DFT results

crystal & symmetry & functional & remark & TaRuSb–NbRuSb mixing energy (F$\bar{4}$3m endmembers as reference) [meV atom⁻¹] \\
\hline
TaNbRu$_2$Sb$_2$ & P$\bar{4}$m2 & r²SCAN & doubtful: it includes the strain energy of another functional's geometry & -1.216 \\